crystal & system & functional & remark & result \\
\hline
Cu(acac)2 adsorbed on Al-terminated θ-CuAl2(001) precovered with 21.9 Cu per nm² & 1.83 nm² cell, acac: acetylacetonate & rev-vdW-DF2 & the surface itself rearranges; the layer rearranges into a lower form than its reference; an adsorbed state may be short-lived; it may split as it lands; the layer is metastable & shortest bond from adsorbate Cu to surface Cu 2.41 Å; shortest bond from adsorbate O to surface Cu 1.99 Å; shortest bond from adsorbate C to surface Cu 2.14 Å; longest C-C bond length within the adsorbate 1.51 Å; longest Cu-O bond length within the adsorbate 2.11 Å; longest C-O bond length within the adsorbate 1.29 Å \\
Cu(CF3C(O)CC(CF3)O)(vtms) adsorbed on Cu(111) & vtms: vinyltrimethylsilane, SiC5H12 & rev-vdW-DF2 & some starts fell apart, so it may be short-lived & shortest bond from adsorbate Cu to surface Cu 2.46 Å; shortest bond from adsorbate O to surface Cu 2.01 Å; shortest bond from adsorbate C to surface Cu 2.10 Å; longest Cu-C bond length within the adsorbate 2.08 Å; longest C-C bond length within the adsorbate 1.55 Å; longest C-Si bond length within the adsorbate 1.90 Å \\